Ge1 Nb1 Zr1 in Pnma, #62
functional: r²SCAN
optical dielectric constant (real part, 633 nm): 3.2
dielectric loss factor ε″ at 633 nm wavelength: 21

Ga1 Pt1 Sc1 in Pnma, #62
functional: r²SCAN
optical dielectric constant (real part, 633 nm): 1.1
dielectric loss factor ε″ at 633 nm wavelength: 13

FeCo6 in R-3m
functional: r²SCAN
optical dielectric constant (real part, 633 nm): -1.6
dielectric loss factor ε″ at 633 nm wavelength: 12

Be22 Mo1 in Fd-3m, #227
functional: r²SCAN
optical dielectric constant (real part, 633 nm): 4.2
dielectric loss factor ε″ at 633 nm wavelength: 33

NiSn in P63/mmc
functional: r²SCAN
optical dielectric constant (real part, 633 nm): 0.26
dielectric loss factor ε″ at 633 nm wavelength: 15

Fe2 Hf3 Pd1 in P4/mmm, #123
functional: r²SCAN
optical dielectric constant (real part, 633 nm): 3.6
dielectric loss factor ε″ at 633 nm wavelength: 16

La6RuIr2Pd in R3
functional: r²SCAN
optical dielectric constant (real part, 633 nm): 4.0
dielectric loss factor ε″ at 633 nm wavelength: 18

Pd7 Sn2 Y1 in I4/mmm, #139
functional: r²SCAN
optical dielectric constant (real part, 633 nm): -0.18
dielectric loss factor ε″ at 633 nm wavelength: 27